{"formula": "KThSe4", "sg": "Pmmm", "case": "wavelength: 420, thickness: 10", "xc": "r2SCAN+rVV10", "minimum plasma frequency over polarization directions [eV]": 0.22, "transparency bandwidth above the lowest plasmon energy [eV]": 0.00, "optical reflectivity at a wavelength of 420 nm [%]": 37, "Q_LSP (−ε′/ε″) at 420 nm": 0.00, "CIELAB L*": 70, "a*": -1}
{"formula": "cubic ZnO2", "xc": "HSE06", "calculated Eg (direct) [eV]": 4.60}
{"formula": "AsSeI", "sg": "P212121", "xc": "r2SCAN+rVV10", "calculated band-gap energy [eV]": 1.53}
{"formula": "PdBr2F", "sg": "Immm, No. 71", "xc": "r2SCAN+rVV10", "D_calc [g/cm^3]": 5.00, "energy relative to competing phases [meV per atom]": 76, "E_coh per atom [eV/atom]": 2.73, "N(EF) [per eV per atom]": 0.07}
{"formula": "ThTe2", "sg": "Immm, No. 71", "xc": "r2SCAN+rVV10", "D_calc [g/cm^3]": 8.43, "energy relative to competing phases [meV per atom]": 10, "E_coh per atom [eV/atom]": 5.20, "N(EF) [per eV per atom]": 0.22}
{"formula": "cubic ZnLiSb", "xc": "r2SCAN", "largest principal effective mass of holes [m_0]": 0.26, "separation ΔE between the top valence band and the next lower band at the hole band edge [eV]": 0.00, "minimum energy separation to the next conduction band for states near the CBM [eV]": 0.18, "minimum splitting between the top two valence bands near the VBM [eV]": 0.00, "heavier-carrier mean m* [m_0]": 0.29}
{"formula": "Ga8Au3Sr2", "sg": "I4/mmm, No. 139", "xc": "r2SCAN+rVV10", "formation enthalpy [eV/atom]": -0.51}
{"formula": "Hg2PCl2", "sg": "C2/m, No. 12", "xc": "r2SCAN+rVV10", "D_calc [g/cm^3]": 7.09, "energy relative to competing phases [meV per atom]": -15, "E_coh per atom [eV/atom]": 2.16}